- one Cl2 molecule on free-standing graphene with a ten-atom hole (two fused rings) whose 8 rim atoms each carry one H, in its physisorption well: r2SCAN+rVV10 (remark: the molecule can also react with the sheet) distance of its centre of mass from the sheet's mid-plane 2.34 Å, lateral distance of its centre of mass from the defect's centre 0.69 Å, acute angle between the molecule's axis and the sheet's normal 48 degrees, Bader charge of the molecule -0.20 e, shortest distance from the molecule's Cl to the sheet's C 2.75 Å, shortest distance from the molecule's Cl to the sheet's H 2.54 Å